Within r2SCAN+U, K2ZnMnF6 in Fm-3m is found to have a density of states effective mass for electrons of 0.51 mₑ, an effective density of states at the conduction band edge at room temperature of 9e+18 cm^-3, a CB1–CB2 separation within the CBM spin channel of 1.76 eV, an effective mass of holes of 1.6 mₑ, a hole density-of-states effective mass of 3.1 mₑ and a valence-band effective DOS at room temperature of 1.4e+20 cm^-3. Within r2SCAN+rVV10, CsAg3Se2 in C2/m is found to have a density of states effective mass for electrons of 0.19 mₑ, an effective density of states at the conduction band edge at room temperature of 2.2e+18 cm^-3, an energy difference between the first and second conduction bands of 1.15 eV, an effective mass of holes of 0.67 mₑ, a hole density-of-states effective mass of 2.1 mₑ and a valence-band effective DOS at room temperature of 7.7e+19 cm^-3. Within r2SCAN+U, NiMn2O4 in P1 is found to have a density of states effective mass for electrons of 1.9 mₑ, an effective density of states at the conduction band edge at room temperature of 6.3e+19 cm^-3, a CB1–CB2 separation within the CBM spin channel of 0.02 eV, an absolute energy difference between the majority- and minority-spin conduction band edges of 1.17 eV, an effective mass of holes of 3.4 mₑ and a hole density-of-states effective mass of 2.2 mₑ. CsHg2MnBr8 in P-1 was studied in r2SCAN+U+rVV10, where its density of states effective mass for electrons equals 1.5 mₑ, its effective density of states at the conduction band edge at room temperature equals 4.8e+19 cm^-3, its CB1–CB2 separation within the CBM spin channel equals 2.24 eV, its absolute energy difference between the majority- and minority-spin conduction band edges equals 1.85 eV, its effective mass of holes equals 1.7 mₑ and its hole density-of-states effective mass equals 1.7 mₑ. Within DFT (r2SCAN), LaTa3O9 in P21/m is found to have a density of states effective mass for electrons of 1.1 mₑ, an effective density of states at the conduction band edge at room temperature of 2.7e+19 cm^-3, an energy difference between the first and second conduction bands of 0.20 eV, an effective mass of holes of 4.9 mₑ, a hole density-of-states effective mass of 12 mₑ and a valence-band effective DOS at room temperature of 1e+21 cm^-3. Within r2SCAN+rVV10, AgPSe3 in C2/m is found to have a density of states effective mass for electrons of 1.3 mₑ, an effective density of states at the conduction band edge at room temperature of 3.8e+19 cm^-3, an energy difference between the first and second conduction bands of 0.55 eV, an effective mass of holes of 0.81 mₑ, a hole density-of-states effective mass of 3.0 mₑ and a valence-band effective DOS at room temperature of 1.3e+20 cm^-3. Within DFT (r2SCAN), RbSbB2O6 in Cc is found to have a density of states effective mass for electrons of 0.62 mₑ, an effective density of states at the conduction band edge at room temperature of 1.2e+19 cm^-3, an energy difference between the first and second conduction bands of 2.61 eV, an effective mass of holes of 4.4 mₑ, a hole density-of-states effective mass of 4.4 mₑ and a valence-band effective DOS at room temperature of 2.4e+20 cm^-3. Within r2SCAN+U, Y3Fe2Al3O12 garnet is found to have a density of states effective mass for electrons of 28 mₑ, an effective density of states at the conduction band edge at room temperature of 3.7e+21 cm^-3, a CB1–CB2 separation within the CBM spin channel of 0.00 eV, an effective mass of holes of 12 mₑ, a hole density-of-states effective mass of 13 mₑ and a valence-band effective DOS at room temperature of 1.1e+21 cm^-3. Within DFT (r2SCAN), CuMg14AlO16 in P4/mmm is found to have a density of states effective mass for electrons of 0.36 mₑ, an effective density of states at the conduction band edge at room temperature of 5.4e+18 cm^-3, an energy difference between the first and second conduction bands of 2.41 eV, an effective mass of holes of 3.9 mₑ, a hole density-of-states effective mass of 8.9 mₑ and a valence-band effective DOS at room temperature of 6.6e+20 cm^-3. Rb2Pu2ZrSe6 in C2/m was studied in r2SCAN+rVV10, where its density of states effective mass for electrons equals 3.2 mₑ, its effective density of states at the conduction band edge at room temperature equals 1.4e+20 cm^-3, its CB1–CB2 separation within the CBM spin channel equals 0.02 eV, its absolute energy difference between the majority- and minority-spin conduction band edges equals 0.47 eV, its effective mass of holes equals 0.63 mₑ and its hole density-of-states effective mass equals 0.79 mₑ. Within DFT (r2SCAN), Sr2BiMnS5 in Cmc21 is found to have a density of states effective mass for electrons of 2.4 mₑ, an effective density of states at the conduction band edge at room temperature of 9.5e+19 cm^-3, a CB1–CB2 separation within the CBM spin channel of 0.18 eV, an effective mass of holes of 5.7 mₑ, a hole density-of-states effective mass of 7.1 mₑ and a valence-band effective DOS at room temperature of 4.7e+20 cm^-3. K4BiSc3O8 in R-3m was studied in DFT (r2SCAN), where its density of states effective mass for electrons equals 1.6 mₑ, its effective density of states at the conduction band edge at room temperature equals 5.1e+19 cm^-3, its energy difference between the first and second conduction bands equals 0.00 eV, its effective mass of holes equals 1.7 mₑ, its hole density-of-states effective mass equals 7.5 mₑ and its valence-band effective DOS at room temperature equals 5.2e+20 cm^-3.